wurtzite BeO (P63mc), Au on Be's site by DD-RSH-CAM -> Au–O nearest-neighbour bond length for charge 0 2.02 Å, Δr(Au) from the lattice site, q = 0 0.10 Å, Au–O nearest-neighbour bond length for charge -1 2.07 Å, Δr(Au) from the lattice site, q = -1 0.09 Å, Au–Be nearest-neighbour bond length for charge -3 2.18 Å, Δr(Au) from the lattice site, q = -3 0.12 Å